Computed values

| compound | space group | case | method | shortest Cu–Cu bond length at peak stress among bonds present in the unstrained crystal [Å] | d_max(Cu–Cu) at peak stress over the neighbour pairs of the undeformed lattice [Å] | shortest interatomic distance d(Cu–Sn) at the highest stress for pairs that were neighbours before straining [Å] | length of the longest original Cu–Sn bond at the stress maximum [Å] |
|---|---|---|---|---|---|---|---|
| Cu3Sn | Pmmn | D0a structure, axes b < c < a, in tension along [100], other stresses relaxed | DFT (r2SCAN) | 2.58 | 3.11 | 2.69 | 3.01 |